Calculated properties

Compound  Symmetry  Case  Theory  Result
triclinic CoLiO₇P₂  P1, #1  -  PBE+U  formation energy -2.37 eV/atom
CoBr2  -  sheet, on the lattice of CoCl2  r2SCAN  EA 5.15 eV
monoclinic C₂HfSn  Cm, #8  -  PBE  shortest Hf–neighbor distance in the first coordination shell 2.178 Å; maximum distance from Hf to its first-shell neighbors 2.186 Å
trigonal ordered Sn₀.₂Si₀.₈C  P3m1, #156  -  TPSS  hole eff. mass (directional harmonic avg.) 0.584 m_0